1. ordered In0.25Ga0.75P0.5As0.5 in Pmm2, neutral phosphorus vacancy (next to 2 Ga and 2 In), 32-atom cell: DD-r2SCANH calculated largest Eg near the Fermi energy 0.524 eV, calculated HOMO-LUMO energy gap ΔEHL 0.000 eV
2. BiRu3O6 in R3, Fe substituting for Ru (site 2 of 3), 1 in 9: r2SCAN meta-GGA doped-site bond distance d_avg, averaged over the 6 nearest neighbours 2.050 Å
3. Nb6FeRh in Pm-3: HSE06 hybrid DFT density of states within about 0.4 eV of the Fermi energy 0.493 states/eV per atom
4. Ca2RhPd3Ge4 in P-4m2: DFT-LDA density of states within about 0.4 eV of the Fermi energy 0.432 states/eV per atom
5. ScPd14Au in P4/mmm, neutral palladium vacancy (site 3 of 5), 32-atom cell, from the pure elements: HSE06 hybrid DFT (remark: doubtful: it includes the strain energy of another functional's geometry) formation energy 1.54 eV
6. CaMn2Bi2 in P-3m1, neutral bismuth vacancy, 30-atom cell: r2SCAN meta-GGA total spin moment per cell 1 μ_B, maximum local spin moment 4.550 μ_B
7. ordered CdSe0.25S0.25Te0.5 in Pm: Stillinger-Weber (force field) modulus of rigidity (Hill average) 25.11 GPa, modulus of elasticity (Hill average) 64.18 GPa, largest normal-mode wavenumber at the simulation cell's Brillouin-zone center 345.1 cm^-1, E_mix (ref. Cd2SeTe and Cd2STe, both R3m) 0.347 meV/atom, ν (Hill average) 0.278, longitudinal wave velocity of the polycrystalline aggregate 3.799 km/s
8. Cd2HgZn3Se6 in P3m1, antimony incorporated on the cadmium sublattice (site 2 of 2), 25% Sb: DFT-LDA calculated HOMO-LUMO energy gap ΔEHL 0.000 eV